DFT results

| crystal | space group | system | theory | result |
|---|---|---|---|---|
| rhombohedral BaNiF6 | R-3m | +4.5% biaxial strain parallel to (0001) | LDA | computed Eg 1.22 eV |
| hexagonal ZnS | - | +1.5% biaxial strain parallel to (11-20) | Stillinger-Weber (force field) | lowest optical phonon frequency at Γ (imaginary shown as negative) 82.29 cm⁻¹ |
| Sc4Pt2PdNi | R-3m | - | PET-OMat-S (machine-learned potential) | formation energy per atom -0.97 eV/atom |
| rhombohedral ordered C3Ge1.5Si2.5 | R3m | - | PBEsol | average DOS within approximately ±0.4 eV of the Fermi level 0.239 states/eV per atom |